DFT results

Formula  Space group  Theory  Result
indium chromium sulfide (InCr4S8)  #216  r²SCAN  ε_2 at 3 eV excluding the intraband (Drude) term 5.9; ε_2 at 5 eV excluding the intraband (Drude) term 6.6
CaMg9Al3 intermetallic  #12  r²SCAN  elastic stiffness C46 -0.1 GPa
titanium phosphide (TiP2)  #129  r²SCAN  reflectivity at 450 nm 57 %; reflectivity at 550 nm 56 %; reflectivity at 633 nm 54 %; reflectivity at 650 nm 54 %
Si  C2/m  r²SCAN  Si 3p orbital occupancy per atom 2.8; Si 3p-band center vs. VBM (occupied states) -3.85 eV